DFT results

We ran r2SCAN+rVV10 on RbLaCdTe3 (space group Cmcm) and found that its La quadrupolar coupling constant C_Q (absolute value) is 24.9 MHz, its La NQR frequency ν_NQR (highest line) is 5.32 MHz, its principal EFG component V_zz at the Cd site is -5.68 ×10²¹ V/m² and its Cd-site field-gradient asymmetry parameter is 0.29.
When BaAuIn2Si (space group I4mm) is calculated with r2SCAN, the In quadrupolar coupling constant C_Q (absolute value) is 166 MHz, the In NQR frequency ν_NQR (highest line) is 25.7 MHz, the principal EFG component V_zz at the Si site is -1.38 ×10²¹ V/m² and the Si-site field-gradient asymmetry parameter is 0.00.
We ran r2SCAN+rVV10 on C24H12F8I2N6O2 (space group P-1) and found that its I quadrupolar coupling constant C_Q (absolute value) is 2217 MHz and its I NQR frequency ν_NQR (highest line) is 663 MHz.
When NaLi2PS4 (space group I-42m) is calculated with r2SCAN, the Li quadrupolar coupling constant C_Q (absolute value) is 0.120 MHz, the Li NQR frequency ν_NQR (highest line) is 0.060 MHz, the principal EFG component V_zz at the P site is 0.192 ×10²¹ V/m², the P-site field-gradient asymmetry parameter is 0.00, the principal EFG component V_zz at the S site is 19.6 ×10²¹ V/m² and the S-site field-gradient asymmetry parameter is 0.02.